Relaxed structures from a DFT study of these cases:
- an O vacancy with added F near the interface of HfO2/SiO2 on Si(001)
- an O vacancy near the interface of HfO2/SiO2 on Si(001)

They can include metastable forms and reference structures, such as a clean host or a free molecule. Learned potentials proposed many of the starting structures, and made any amorphous part.

A periodic cell (FH4Hf33O129Si122, charge +1), relaxed in r2SCAN:
289
Lattice="10.8885 0 0 0 10.8885 0 1.0762 -0.3654 37.9438" pbc="T T T"
O 2.861 2.736 0.139
O 8.323 8.12 0.194
Si 9.469 9.274 0.243
Si 4.042 3.86 0.266
Si 1.597 1.739 0.397
Si 2.012 7.051 0.353
Si 4.111 9.393 0.397
Si 7.52 1.804 0.544
Si 7.207 6.975 0.476
Si 9.191 3.586 0.584
Si 0.25 8.151 1.522
Si 2.833 0.057 1.593
Si 5.684 2.785 1.632
Si 8.493 0.027 1.694
Si 3.037 5.468 1.701
Si 5.64 8.2 1.724
Si 0.107 2.771 1.836
Si 8.315 5.389 1.78
Si 4.279 1.382 2.955
Si 9.793 6.8 2.978
Si 1.537 9.535 2.978
Si 7.042 9.579 3.026
Si 6.933 4.107 3.141
Si 1.569 4.164 3.051
Si 4.349 6.809 3.11
Si 9.79 1.301 3.176
Si 8.411 8.172 4.349
Si 5.636 0.031 4.364
Si 2.936 2.743 4.356
Si 8.355 2.71 4.424
Si 0.221 5.494 4.422
Si 2.918 8.194 4.368
Si 5.651 5.471 4.516
Si 0.264 10.841 4.474
Si 4.292 9.546 5.745
Si 1.613 1.376 5.77
Si 6.987 1.366 5.765
Si 4.256 4.084 5.786
Si 9.74 4.095 5.758
Si 1.575 6.85 5.766
Si 7.065 6.84 5.786
Si 9.742 9.503 5.779
Si 2.957 0.021 7.143
Si 8.368 0.001 7.099
Si 0.22 2.731 7.116
Si 5.642 2.732 7.122
Si 2.914 5.475 7.119
Si 8.398 5.452 7.146
Si 0.212 8.163 7.148
Si 5.668 8.194 7.121
Si 4.319 1.381 8.51
Si 9.723 1.365 8.464
Si 1.565 4.117 8.479
Si 7.005 4.084 8.482
Si 4.299 6.812 8.477
Si 9.749 6.81 8.521
Si 1.576 9.533 8.486
Si 7.033 9.55 8.489
Si 11.064 -0.016 9.819
Si 8.351 2.71 9.841
Si 2.957 2.784 9.824
Si 5.65 5.444 9.847
Si 2.957 8.182 9.845
Si 5.699 0.025 9.857
Si 11.099 5.446 9.873
Si 8.375 8.181 9.863
Si 1.568 1.383 11.069
Si 9.688 4.085 11.19
Si 1.588 6.823 11.205
Si 6.993 6.817 11.205
Si 4.355 9.542 11.191
Si 7.03 1.359 11.279
Si 4.32 4.105 11.261
Si 9.711 9.539 11.256
Si 2.974 0.09 12.402
Si 11.065 2.659 12.428
Si 2.954 5.503 12.592
Si 8.334 5.467 12.567
Si 5.686 8.175 12.619
Si 11.126 8.188 12.568
Si 8.343 -0.033 12.69
Si 5.668 2.719 12.651
Si 1.529 4.035 13.718
Si 1.678 9.616 13.752
Si 4.28 1.31 13.943
Si 9.796 1.327 13.925
Si 9.767 6.796 13.915
Si 7.039 4.087 14.021
Si 4.221 6.942 14.029
Si 6.981 9.504 14.145
Si 2.625 2.517 15.08
Si 10.952 5.174 15.098
Si 0.561 0.19 15.17
Si 8.747 2.946 15.218
Si 5.727 5.65 15.238
Si 3.27 8.786 15.251
Si 5.091 10.408 15.273
Si 8.357 7.956 15.408
O 1.571 1.391 15.632
O 9.842 4.087 15.691
F 7.07 6.763 15.715
H 0.845 5.821 16.172
O 3.064 3.353 16.402
O 8.197 2.16 16.534
O 11.172 10.239 16.553
H 5.391 -0.052 16.668
O 5.171 5.486 16.738
O 2.471 8.659 16.702
O 8.856 8.054 16.953
Si 1.261 9.377 17.549
O 6.489 3.575 17.82
Si 7.858 2.72 18.023
Si 2.594 3.398 17.959
O 10.018 5.91 17.98
O 1.07 3.996 18.069
Si 5.338 4.662 18.136
Si 9.77 7.492 18.218
O 11.192 8.254 18.208
O 9.226 3.474 18.499
O 2.687 1.916 18.565
O 3.841 4.238 18.61
Si 10.502 4.499 18.662
O 1.938 10.291 18.689
O 7.395 1.54 18.992
O 5.982 5.576 19.292
Si 2.067 0.788 19.538
O 8.98 7.747 19.624
O 0.571 1.32 19.896
O 6.664 10.085 19.985
O 10.728 4.767 20.221
Si 7.526 0.56 20.267
O 9.132 0.297 20.395
Si 6.403 5.207 20.825
O 2.938 0.596 20.872
Si 10.383 1.062 21.054
O 7.842 4.537 21.074
Si 9.195 8.014 21.226
Hf 5.994 8.829 21.34
O 5.286 4.178 21.429
O 6.4 6.687 21.503
O 10.383 8.968 21.542
O 7.092 1.212 21.666
O 3.253 5.772 21.655
Hf 9.724 4.486 21.847
O 4.141 8.244 21.836
O 10.027 2.443 21.896
O 9.319 6.602 22.07
O 1.547 7.709 22.142
O 7.868 8.604 22.06
O 2.864 3.153 22.162
Si 3.892 4.384 22.193
O 11.015 0.292 22.332
Si 3.015 7.204 22.358
O 5.369 10.311 22.586
Hf 3.162 1.049 22.797
O 11.301 4.835 23.143
Hf 0.69 9.246 23.114
Hf 7.59 6.67 23.344
O 2.578 9.969 23.28
Hf 6.581 0.866 23.558
O 4.91 1.983 23.593
O 1.589 1.824 23.72
O 3.841 4.625 23.846
O 6.476 5.038 23.806
O 8.867 4.886 23.943
Hf 10.435 1.551 23.966
O 8.41 2.003 24.008
O 3.353 7.236 24.032
O 5.88 7.65 24.02
Hf 4.428 9.222 24.142
Hf 1.849 3.84 24.174
Hf 10.436 6.048 24.742
O 11.467 7.842 24.651
O 10.638 10.612 24.73
O 8.741 7.475 24.79
O 6.221 10.163 24.898
O 3.717 0.349 25.048
Hf 7.503 3.628 25.009
Hf 5.043 5.947 24.976
O 11.004 3.09 25.253
O 1.387 5.494 25.466
O 6.586 1.689 25.554
Hf 4.547 2.218 25.732
O 2.719 3.023 25.893
O 5.589 4.032 25.913
Hf 2.158 7.332 26.009
O 3.718 8.788 26.035
O 6.705 6.287 26.309
O 3.764 6.042 26.499
O 8.602 9.785 26.523
O 9.794 6.008 26.61
Hf 6.816 -0.235 26.769
O 1.455 0.79 26.842
Hf 8.3 7.604 26.789
Hf 10.521 10.435 26.789
O 7.997 3.773 26.899
O 1.28 9.132 26.864
Hf 3.016 10.489 26.909
O 9.924 1.469 27.024
Hf 0.938 2.729 27.159
O 4.692 0.895 27.349
O 6.5 8.82 27.556
Hf 6.51 4.93 27.884
O 9.972 7.957 28.022
O 1.947 6.916 28.066
O 7.268 1.144 28.193
O 10.389 3.927 28.2
O 2.244 3.8 28.314
Hf 8.876 2.508 28.375
O 4.909 3.67 28.429
Hf 3.378 5.483 28.487
O 8.021 6.188 28.542
Hf 9.953 5.866 28.754
O 5.225 6.395 28.84
O 2.768 9.736 28.864
O 10.62 10.347 28.868
Hf 0.833 8.524 28.975
Hf 5.599 1.892 29.202
O 0.924 1.879 29.339
O 7.298 3.485 29.397
Hf 5.766 8.335 29.388
O 5.41 10.491 29.65
O 3.729 1.518 29.892
O 11.071 6.947 30.11
Hf 2.355 2.979 30.197
O 9.278 1.895 30.268
O 2.91 5.121 30.373
O 7.38 8.209 30.368
Hf 3.608 10.374 30.517
Hf 10.898 0.502 30.581
O 9.535 4.681 30.735
O 4.403 8.48 30.884
O 0.917 9.374 30.881
O 5.85 2.515 31.232
Hf 7.927 3.257 31.39
O 1.942 0.872 31.598
O 1.053 3.702 31.646
Si 7.709 8.414 31.937
Si 10.575 4.518 31.953
O 3.5 3.391 32.066
O 7.07 4.939 32.071
Hf 11.162 7.879 32.134
O 9.17 7.853 32.201
O 9.879 0.104 32.27
O 2.393 7.223 32.252
O 7.459 9.963 32.304
Si 4.829 2.608 32.506
Hf 2.514 5.196 32.453
O 7.806 1.719 32.624
O 11.234 5.827 32.619
O 3.205 9.848 32.691
O 6.498 7.601 32.755
Si 8.405 0.257 32.913
O 4.257 1.125 32.878
O 4.72 5.954 32.939
Si 2.742 0.486 32.985
Hf 4.053 7.964 32.953
O 9.757 3.604 33.057
Si 6.37 5.948 33.087
O 5.439 3.322 33.84
O 11.196 8.728 33.926
O 1.921 0.787 34.308
O 2.43 5.206 34.416
O 8.259 0.074 34.538
O 7.18 5.843 34.503
Si 9.977 3.448 34.716
O 3.41 7.627 34.812
O 11.501 2.892 35.063
O 9.253 7.475 35.24
O 3.482 2.547 35.327
O 8.783 2.521 35.252
O 9.634 4.921 35.275
Si 1.95 1.966 35.431
Si 5.109 2.803 35.365
Si 2.436 6.461 35.431
Si 10.751 8.145 35.353
Si 7.807 1.25 35.546
O 6.194 1.577 35.52
Si 8.481 6.066 35.461
O 11.819 6.99 35.733
O 5.436 3.812 36.61
O 10.801 9.232 36.595
O 1.857 1.278 36.899
O 2.868 5.891 36.897
O 8.155 0.787 37.049
O 7.862 5.998 36.966
H 5.84 9.601 37.134
H 10.759 3.654 37.205
O 4.105 7.892 37.872

A periodic cell (FH4Hf33O129Si122, charge +1), relaxed in r2SCAN:
289
Lattice="10.8885 0 0 0 10.8885 0 1.0762 -0.3654 37.9438" pbc="T T T"
O 2.829 2.768 0.141
O 8.287 8.153 0.186
Si 9.443 9.296 0.233
Si 4.017 3.884 0.261
Si 1.571 1.763 0.398
Si 1.983 7.072 0.353
Si 4.073 9.42 0.379
Si 7.496 1.828 0.542
Si 7.179 6.999 0.466
Si 9.162 3.612 0.572
Si 0.218 8.174 1.514
Si 2.803 0.083 1.585
Si 5.656 2.811 1.625
Si 8.469 0.053 1.687
Si 3.014 5.495 1.698
Si 5.605 8.228 1.702
Si 0.076 2.799 1.826
Si 8.286 5.415 1.768
Si 4.244 1.413 2.943
Si 1.534 4.196 3.037
Si 9.755 6.829 2.967
Si 1.501 9.566 2.967
Si 7.002 9.611 3.004
Si 6.901 4.14 3.13
Si 4.318 6.846 3.1
Si 9.757 1.334 3.168
Si 5.597 0.062 4.347
Si 2.897 2.775 4.339
Si 8.366 8.205 4.327
Si 8.32 2.745 4.412
Si 0.185 5.526 4.408
Si 2.881 8.228 4.355
Si 0.228 -0.014 4.462
Si 5.62 5.509 4.504
Si 6.942 1.402 5.744
Si 9.701 4.133 5.745
Si 1.533 6.886 5.748
Si 4.248 9.587 5.731
Si 1.572 1.416 5.756
Si 4.215 4.123 5.76
Si 7.025 6.885 5.776
Si 9.693 9.537 5.751
Si 8.32 0.034 7.069
Si 2.912 0.062 7.129
Si 5.598 2.774 7.095
Si 11.069 2.772 7.103
Si 2.872 5.509 7.096
Si 8.363 5.5 7.13
Si 5.618 8.236 7.109
Si 11.049 8.2 7.119
Si 9.669 1.4 8.428
Si 6.953 4.138 8.448
Si 4.271 1.435 8.487
Si 1.528 4.161 8.467
Si 4.241 6.852 8.457
Si 9.718 6.851 8.512
Si 1.512 9.575 8.454
Si 6.986 9.595 8.471
Si 11.002 0.025 9.79
Si 5.65 0.084 9.828
Si 2.917 2.834 9.817
Si 8.308 2.767 9.787
Si 5.597 5.49 9.821
Si 2.869 8.212 9.811
Si 8.325 8.219 9.838
Si 11.077 5.494 9.872
Si 1.503 1.429 11.033
Si 9.651 4.118 11.144
Si 4.264 9.594 11.109
Si 6.963 1.464 11.23
Si 6.956 6.843 11.174
Si 1.542 6.872 11.247
Si 9.652 9.578 11.23
Si 4.269 4.173 11.257
Si 2.889 0.115 12.35
Si 11.026 2.711 12.407
Si 8.293 5.464 12.525
Si 5.57 8.203 12.514
Si 8.302 0.084 12.605
Si 2.956 5.578 12.645
Si 11.035 8.234 12.595
Si 5.63 2.816 12.651
Si 1.485 4.099 13.71
Si 1.621 9.65 13.742
Si 4.165 1.403 13.843
Si 6.671 9.779 13.841
Si 9.757 1.378 13.905
Si 9.663 6.791 13.903
Si 7.004 4.172 14.05
Si 4.301 6.988 14.099
Si 2.557 2.565 15.06
Si 10.893 5.204 15.085
Si 0.508 0.229 15.16
Si 8.704 2.98 15.207
Si 3.209 8.818 15.24
F 7.637 8.959 15.182
Si 4.933 10.543 15.209
Si 6.053 5.949 15.347
O 1.504 1.444 15.623
Si 8.102 7.314 15.596
O 9.798 4.118 15.7
H 0.767 5.88 16.156
O 3.121 3.316 16.38
H 5.441 0.082 16.541
O 8.215 2.152 16.524
O 11.109 10.284 16.542
O 2.392 8.682 16.681
O 5.372 5.624 16.803
O 8.663 7.611 17.086
Si 1.171 9.386 17.532
O 6.626 3.624 17.861
Si 7.938 2.684 18.039
Si 2.712 3.343 17.953
O 1.188 3.921 18.105
Si 5.459 4.707 18.137
O 10.17 5.794 18.107
O 11.068 8.259 18.134
Si 9.754 7.334 18.291
O 9.348 3.35 18.525
O 2.79 1.853 18.56
O 3.966 4.202 18.554
Si 10.626 4.366 18.736
O 1.854 10.272 18.695
O 7.432 1.498 18.986
O 6.03 5.584 19.358
Si 2.099 0.763 19.537
O 9.006 7.624 19.708
O 0.637 1.368 19.927
O 6.746 10.032 19.999
Si 7.59 0.522 20.267
O 10.831 4.606 20.301
O 9.203 0.285 20.383
O 2.973 0.534 20.866
Si 6.45 5.168 20.871
Si 10.443 1.044 21.068
O 7.893 4.498 21.097
Si 9.235 7.952 21.291
Hf 6.053 8.78 21.352
O 5.333 4.132 21.462
O 6.452 6.639 21.568
O 10.413 8.928 21.566
O 7.153 1.164 21.671
O 3.296 5.725 21.674
Hf 9.76 4.434 21.895
O 4.197 8.194 21.859
O 10.054 2.392 21.95
O 9.376 6.553 22.15
O 1.597 7.675 22.14
O 7.91 8.555 22.112
O 2.9 3.107 22.163
Si 3.929 4.334 22.211
O 11.086 0.255 22.331
Si 3.06 7.16 22.371
O 5.428 10.256 22.591
Hf 3.187 1.01 22.792
Hf 0.737 9.207 23.122
O 11.336 4.8 23.179
O 2.625 9.927 23.284
Hf 7.62 6.625 23.4
Hf 6.621 0.824 23.561
O 4.941 1.929 23.588
O 1.629 1.788 23.739
O 6.506 4.986 23.836
O 3.872 4.568 23.866
Hf 10.472 1.506 23.982
O 8.444 1.955 24.037
O 8.898 4.839 23.992
O 3.388 7.187 24.046
O 5.912 7.604 24.068
Hf 1.88 3.801 24.201
Hf 4.469 9.179 24.152
O 11.51 7.802 24.657
O 10.669 10.563 24.736
Hf 10.467 6.016 24.766
O 8.78 7.448 24.828
O 6.249 10.129 24.909
Hf 7.531 3.581 25.038
Hf 5.067 5.899 25
O 3.742 0.313 25.058
O 11.034 3.044 25.27
O 1.415 5.455 25.495
O 6.608 1.649 25.564
Hf 4.569 2.177 25.729
O 2.746 2.985 25.919
O 5.612 3.988 25.943
Hf 2.188 7.297 26.026
O 3.742 8.755 26.044
O 6.734 6.248 26.328
O 3.792 6.008 26.521
O 8.623 9.756 26.541
O 9.826 5.976 26.637
Hf 8.323 7.574 26.817
Hf 10.543 10.4 26.801
Hf 6.84 10.625 26.78
O 1.473 0.755 26.852
O 8.021 3.74 26.926
O 1.302 9.098 26.875
Hf 3.038 10.457 26.914
O 9.941 1.433 27.037
Hf 0.959 2.694 27.179
O 4.708 0.873 27.359
O 6.515 8.794 27.568
Hf 6.533 4.901 27.909
O 9.994 7.933 28.038
O 1.974 6.889 28.082
O 7.283 1.114 28.209
O 10.41 3.89 28.218
O 2.26 3.774 28.332
Hf 8.897 2.472 28.391
O 4.923 3.658 28.466
Hf 3.403 5.451 28.508
O 8.045 6.158 28.563
Hf 9.977 5.832 28.769
O 5.247 6.373 28.86
O 2.788 9.709 28.872
O 10.64 10.319 28.879
Hf 0.858 8.495 28.985
Hf 5.611 1.866 29.214
O 0.938 1.848 29.349
O 7.316 3.452 29.412
Hf 5.774 8.316 29.399
O 5.42 10.472 29.666
O 3.74 1.496 29.905
O 11.093 6.92 30.123
Hf 2.364 2.954 30.213
O 9.295 1.868 30.287
O 2.916 5.1 30.39
O 7.393 8.197 30.371
Hf 3.616 10.353 30.527
Hf 10.911 0.474 30.594
O 9.546 4.659 30.74
O 4.409 8.46 30.896
O 0.937 9.35 30.891
O 5.859 2.491 31.244
Hf 7.937 3.234 31.402
O 1.952 0.852 31.608
O 1.058 3.678 31.66
Si 7.718 8.392 31.942
Si 10.582 4.498 31.96
O 3.504 3.368 32.078
O 7.072 4.917 32.07
Hf 11.17 7.856 32.139
O 9.178 7.826 32.204
O 9.887 0.077 32.283
O 2.398 7.203 32.263
O 7.468 9.938 32.32
Si 4.836 2.588 32.514
Hf 2.52 5.176 32.465
O 7.813 1.695 32.633
O 11.24 5.805 32.631
O 3.214 9.83 32.705
O 6.501 7.578 32.752
Si 8.413 0.234 32.925
O 4.265 1.107 32.895
O 4.721 5.933 32.945
Si 2.751 0.467 32.997
Hf 4.059 7.945 32.959
O 9.751 3.591 33.06
Si 6.371 5.926 33.084
O 5.442 3.314 33.844
O 11.198 8.721 33.924
O 1.92 0.775 34.313
O 2.429 5.195 34.429
O 7.18 5.826 34.5
O 8.258 0.062 34.551
Si 9.97 3.44 34.719
O 3.412 7.614 34.819
O 11.495 2.886 35.06
O 9.25 7.469 35.235
O 3.476 2.541 35.327
O 8.774 2.516 35.255
O 9.631 4.915 35.277
Si 10.746 8.143 35.35
Si 1.943 1.962 35.428
Si 5.103 2.8 35.366
Si 2.43 6.456 35.436
Si 7.798 1.245 35.548
O 6.185 1.572 35.525
Si 8.478 6.062 35.457
O 11.814 6.991 35.737
O 5.423 3.818 36.606
O 10.787 9.239 36.585
O 1.84 1.283 36.899
O 2.853 5.891 36.907
O 7.85 6.006 36.959
O 8.138 0.79 37.054
H 5.794 9.628 37.112
H 10.735 3.676 37.195
O 4.061 7.921 37.862

A periodic cell (FH4Hf33O129Si122, charge +1), relaxed in r2SCAN:
289
Lattice="10.8885 0 0 0 10.8885 0 1.0762 -0.3654 37.9438" pbc="T T T"
O 2.857 2.717 0.142
O 8.318 8.101 0.197
Si 9.463 9.255 0.246
Si 4.037 3.842 0.269
Si 1.591 1.722 0.396
Si 2.003 7.03 0.354
Si 4.104 9.372 0.392
Si 7.514 1.782 0.543
Si 7.199 6.957 0.475
Si 9.184 3.562 0.581
Si 0.242 8.129 1.522
Si 2.825 0.036 1.587
Si 5.677 2.762 1.63
Si 8.484 0.005 1.696
Si 3.029 5.447 1.703
Si 5.631 8.18 1.721
Si 0.1 2.748 1.835
Si 8.307 5.366 1.772
Si 4.271 1.358 2.95
Si 1.56 4.141 3.049
Si 9.783 6.774 2.973
Si 1.531 9.513 2.973
Si 7.032 9.555 3.024
Si 6.929 4.082 3.134
Si 4.342 6.789 3.108
Si 9.783 1.278 3.174
Si 8.399 8.142 4.344
Si 5.624 0.005 4.36
Si 2.927 2.716 4.35
Si 8.348 2.686 4.419
Si 0.21 5.469 4.418
Si 2.908 8.171 4.364
Si 5.647 5.445 4.506
Si 0.257 10.815 4.468
Si 4.28 9.521 5.742
Si 1.606 1.349 5.765
Si 6.977 1.34 5.756
Si 4.25 4.061 5.771
Si 9.732 4.068 5.755
Si 1.561 6.827 5.759
Si 7.056 6.808 5.784
Si 9.732 9.473 5.765
Si 2.944 -0.008 7.143
Si 8.358 -0.032 7.081
Si 0.213 2.702 7.109
Si 5.63 2.708 7.108
Si 2.906 5.449 7.102
Si 8.394 5.423 7.146
Si 11.086 8.138 7.141
Si 5.65 8.157 7.112
Si 9.716 1.324 8.446
Si 4.311 1.361 8.497
Si 1.568 4.091 8.463
Si 6.991 4.054 8.472
Si 4.271 6.785 8.474
Si 9.746 6.782 8.523
Si 1.557 9.504 8.485
Si 7.027 9.507 8.465
Si 5.686 -0.02 9.816
Si 11.045 -0.05 9.822
Si 8.34 2.664 9.814
Si 2.95 2.76 9.817
Si 5.632 5.419 9.829
Si 11.122 5.425 9.863
Si 2.922 8.149 9.852
Si 8.359 8.149 9.858
Si 1.556 1.358 11.056
Si 9.704 4.039 11.128
Si 7.039 1.277 11.235
Si 6.949 6.801 11.19
Si 4.331 9.523 11.158
Si 4.311 4.088 11.254
Si 1.576 6.793 11.258
Si 9.696 9.495 11.262
Si 2.955 0.061 12.387
Si 11.064 2.643 12.412
Si 8.361 5.444 12.474
Si 5.649 2.626 12.569
Si 2.978 5.481 12.642
Si 11.058 8.132 12.623
Si 5.646 8.185 12.6
Si 8.319 -0.096 12.702
Si 1.504 4.031 13.719
Si 1.652 9.584 13.74
Si 7.252 3.838 13.755
Si 4.259 1.29 13.929
Si 9.83 1.253 13.888
Si 9.623 6.756 13.969
Si 4.219 6.991 14.064
Si 6.949 9.439 14.162
F 6.279 4.714 14.989
Si 2.619 2.521 15.07
Si 10.903 5.162 15.089
Si 0.581 0.176 15.154
Si 8.817 2.84 15.204
Si 3.225 8.815 15.27
Si 5.074 10.407 15.267
Si 5.907 6.351 15.545
Si 7.998 7.68 15.482
O 1.584 1.379 15.625
O 9.849 4.025 15.695
H 0.804 5.819 16.151
O 3.078 3.357 16.384
O 8.136 2.173 16.52
O 11.129 10.269 16.538
H 5.384 -0.034 16.654
O 2.412 8.675 16.715
O 5.297 5.933 16.974
O 8.652 7.906 16.99
Si 1.189 9.399 17.551
O 6.517 3.744 17.736
Si 2.627 3.434 17.947
Si 7.824 2.795 17.998
O 10.024 5.901 17.987
O 1.094 4.016 18.067
Si 5.38 4.82 18.167
Si 9.675 7.468 18.205
O 11.068 8.296 18.166
O 9.232 3.474 18.475
O 3.876 4.321 18.537
O 2.717 1.96 18.587
Si 10.513 4.495 18.66
O 1.87 10.329 18.684
O 7.304 1.659 19.003
O 6.009 5.591 19.415
Si 2.058 0.825 19.536
O 8.935 7.714 19.646
O 0.578 1.387 19.911
O 6.666 10.145 19.985
O 10.726 4.75 20.223
O 9.114 0.399 20.345
Si 7.5 0.643 20.253
O 2.929 0.607 20.869
Si 6.417 5.203 20.93
Si 10.374 1.109 21.05
O 7.856 4.535 21.154
Si 9.194 8.02 21.232
Hf 6.017 8.858 21.332
O 5.297 4.163 21.5
O 10.393 8.975 21.506
O 6.411 6.696 21.584
O 7.083 1.261 21.672
O 3.278 5.783 21.67
O 10.036 2.474 21.926
Hf 9.748 4.515 21.872
O 4.17 8.258 21.862
O 9.331 6.627 22.106
O 1.57 7.728 22.127
O 7.878 8.632 22.069
O 2.853 3.171 22.183
Si 3.891 4.392 22.229
O 10.98 0.301 22.321
Si 3.034 7.218 22.366
O 5.394 10.319 22.586
Hf 3.155 1.061 22.798
Hf 0.692 9.255 23.095
O 11.317 4.867 23.165
O 2.576 9.984 23.273
Hf 7.599 6.693 23.387
Hf 6.585 0.888 23.562
O 4.904 1.991 23.601
O 1.582 1.827 23.723
O 6.485 5.052 23.831
O 3.834 4.634 23.878
Hf 10.43 1.555 23.972
O 8.41 2.014 24.021
O 8.877 4.907 23.977
O 3.36 7.246 24.04
O 5.89 7.664 24.076
Hf 4.439 9.232 24.143
Hf 1.845 3.845 24.195
O 11.484 7.853 24.639
O 10.639 10.612 24.729
Hf 10.443 6.068 24.765
O 8.76 7.504 24.823
O 6.222 10.183 24.901
Hf 7.51 3.642 25.027
Hf 5.048 5.958 24.999
O 3.714 0.357 25.051
O 11.003 3.096 25.261
O 1.389 5.504 25.491
O 6.585 1.703 25.562
Hf 4.547 2.226 25.736
O 2.717 3.025 25.907
O 5.59 4.04 25.932
Hf 2.164 7.345 26.014
O 3.72 8.801 26.037
O 6.716 6.288 26.328
O 3.768 6.057 26.515
O 8.601 9.797 26.54
O 9.801 6.018 26.633
Hf 6.814 -0.228 26.775
O 1.452 0.796 26.845
Hf 8.301 7.615 26.815
Hf 10.522 10.442 26.79
O 8 3.779 26.918
O 1.277 9.136 26.869
Hf 3.016 10.498 26.911
O 9.922 1.475 27.028
Hf 0.935 2.734 27.169
O 4.691 0.901 27.353
O 6.497 8.827 27.563
Hf 6.512 4.934 27.904
O 9.966 7.966 28.044
O 1.95 6.928 28.075
O 7.266 1.148 28.201
O 10.388 3.928 28.213
O 2.241 3.809 28.321
Hf 8.876 2.509 28.384
O 4.906 3.676 28.448
Hf 3.375 5.491 28.496
O 8.021 6.189 28.564
Hf 9.953 5.867 28.769
O 5.223 6.4 28.852
O 2.767 9.742 28.867
O 10.624 10.355 28.871
Hf 0.834 8.529 28.981
Hf 5.597 1.896 29.21
O 0.924 1.883 29.344
O 7.298 3.484 29.409
Hf 5.761 8.34 29.395
O 5.406 10.495 29.657
O 3.727 1.521 29.898
O 11.077 6.948 30.12
Hf 2.355 2.984 30.201
O 9.278 1.896 30.278
O 2.907 5.126 30.382
O 7.377 8.211 30.371
Hf 3.604 10.376 30.522
Hf 10.898 0.504 30.585
O 9.534 4.68 30.746
O 4.398 8.482 30.891
O 0.917 9.376 30.887
O 5.85 2.51 31.24
Hf 7.926 3.255 31.399
O 1.941 0.872 31.602
O 1.052 3.702 31.653
Si 7.706 8.413 31.94
Si 10.574 4.516 31.962
O 3.5 3.391 32.07
O 7.065 4.937 32.074
Hf 11.159 7.878 32.137
O 9.167 7.853 32.204
O 9.877 0.098 32.273
O 2.389 7.224 32.26
O 7.454 9.962 32.306
Si 4.826 2.606 32.511
Hf 2.512 5.196 32.457
O 7.806 1.717 32.633
O 11.231 5.826 32.629
O 3.202 9.846 32.699
O 6.495 7.599 32.758
Si 8.404 0.253 32.915
O 4.253 1.124 32.885
O 4.716 5.953 32.942
Si 2.738 0.484 32.99
Hf 4.049 7.964 32.959
O 9.755 3.599 33.064
Si 6.366 5.946 33.088
O 5.436 3.319 33.847
O 11.192 8.723 33.932
O 1.914 0.783 34.31
O 2.429 5.197 34.42
O 8.259 0.065 34.539
O 7.175 5.838 34.503
Si 9.974 3.441 34.722
O 3.408 7.618 34.82
O 11.499 2.888 35.069
O 9.249 7.466 35.244
O 3.479 2.538 35.333
O 8.782 2.511 35.26
O 9.629 4.913 35.282
Si 1.946 1.96 35.433
Si 5.106 2.794 35.368
Si 2.433 6.452 35.434
Si 10.747 8.135 35.356
Si 7.805 1.24 35.547
O 6.191 1.568 35.52
Si 8.475 6.058 35.462
O 11.816 6.981 35.737
O 5.433 3.8 36.617
O 10.795 9.22 36.601
O 1.851 1.266 36.9
O 2.86 5.872 36.899
O 8.149 0.768 37.048
O 7.851 5.987 36.965
H 5.833 9.576 37.128
H 10.756 3.626 37.203
O 4.097 7.87 37.874
